First-principles data

At the PET-OMat-S (machine-learned potential) level, TaV2W3 in Cmmm, #65 shows a Hill shear modulus of 74.55 GPa and a Hill-averaged Young's modulus of 202.5 GPa. At the LDA+U level, an isolated sheet of CdMnCl4 in C2/m, #12 (thickness of 2 layers) shows an average electron effective mass of 0.42 m₀. According to DFT (LDA), a slab model of the (11-20) surface of nickel (Ni) (approximately 8 Å thick, with Pd on the outermost Ni sites) has a net spin moment of 0.59 μB per atom. At the PBE+D3 level, an isolated sheet of ordered Al0.5Ga0.5Cl3 shows an electron affinity (EA) of 3.84 eV.